Calculated properties

We ran r²SCAN on TlMg(SO4)2 [R-3] and found that its average QTAIM atomic volume of Tl is 21.7 Å³, its average QTAIM atomic volume of Mg is 4.7 Å³, its average QTAIM atomic volume of S is 3.4 Å³ and its average QTAIM atomic volume of O is 14.0 Å³.
We ran r²SCAN on Li$_{4}$P$_{2}$S$_{6}$ [P-3m1] and found that its average QTAIM atomic volume of Li is 3.7 Å³, its average QTAIM atomic volume of P is 11.1 Å³ and its average QTAIM atomic volume of S is 29.2 Å³.
We ran r²SCAN+rVV10 on C$_{10}$H$_{28}$Cl$_{2}$N$_{2}$O$_{2}$S$_{2}$ [P-1] and found that its average QTAIM atomic volume of C is 9.1 Å³, its average QTAIM atomic volume of H is 5.5 Å³, its average QTAIM atomic volume of O is 17.7 Å³, its average QTAIM atomic volume of N is 12.7 Å³, its average QTAIM atomic volume of S is 17.3 Å³ and its average QTAIM atomic volume of Cl is 33.9 Å³.
We ran r²SCAN on the sodium lithium rhodium fluoride NaLiRhF$_{5}$ [C2/c] and found that its average QTAIM atomic volume of Na is 8.9 Å³, its average QTAIM atomic volume of Li is 2.9 Å³, its average QTAIM atomic volume of Rh is 12.0 Å³ and its average QTAIM atomic volume of F is 14.9 Å³.